{"formula": "bare Si(100), with buckled dimers (p(2×2))", "case": "one impact of a neutral 5 eV F atom, incident along the normal, on a line that passes 1.79 Å from Si at the top and 0.84 Å from Si 1.4 Å below the top, slab at 0 K", "xc": "r²SCAN", "remark": "not checked against measurements; one trajectory, not a mean; too near zero to tell its sign", "net energy change after the F impact: relaxed slab with the F plus whatever left it at rest, minus pristine slab plus free F [eV]": -0.59}
{"formula": "structurally reorganized variant of NH2- and NH-bearing amorphous Si3N4", "case": "one impact of a neutral 50 eV Ar atom, 55° from the surface normal, b = 1.34 Å from H (2.4 Å below top) and b = 1.36 Å from N (3.0 Å below top), T_slab = 0 K", "xc": "PBEsol on r²SCAN geometries", "remark": "not checked against measurements; one trajectory, not a mean; a learned potential made the glass", "E(relaxed slab) + E(departed species at rest) − E(initial slab) − E(free projectile) [eV]": 1.77}
{"formula": "α-cristobalite SiO2(101) with 4.9 single silanols per nm², after adding 2.5 HF per nm²", "case": "one impact of a neutral 50 eV Ar atom, incident along the normal, aimed at a point 0.1 Å from the highest Si atom, on a line that passes 0.65 Å from F 0.4 Å above the top and 0.10 Å from Si 1.1 Å below the top, slab at 0 K", "xc": "PBEsol on r²SCAN geometries", "remark": "not checked against measurements; a longer run might end differently; an atom too slow to escape was removed all the same; one trajectory, not a mean", "E(relaxed slab) + E(departed species at rest) − E(initial slab) − E(free projectile) [eV]": 4.81}
{"formula": "Ge(100)-(2×1):Cl with one Cl per dimer Ge atom", "case": "one impact of a neutral 25 eV Ar atom, normal incidence, impact parameter 0.90 Å to Cl (2.0 Å above the top) and 0.65 Å to Ge (at the top), slab at 0 K", "xc": "r²SCAN+rVV10 on r²SCAN geometries", "remark": "not checked against measurements; one trajectory, not a mean", "E(relaxed slab) + E(departed species at rest) − E(initial slab) − E(free projectile) [eV]": 1.64}
{"formula": "fluorinated monoclinic HfO2(-111) at a coverage of 18.3 F nm⁻²", "case": "one impact of a neutral 50 eV Ar atom, θ = 0°, impact point 0.1 Å from the topmost atom, F, trajectory 0.08 Å from F sitting 1.8 Å above the top and 0.69 Å from top-level Hf, T = 0 K", "xc": "r²SCAN+rVV10 on r²SCAN geometries", "remark": "not checked against measurements; one trajectory, not a mean", "E(relaxed slab) + E(departed species at rest) − E(initial slab) − E(free projectile) [eV]": 7.97}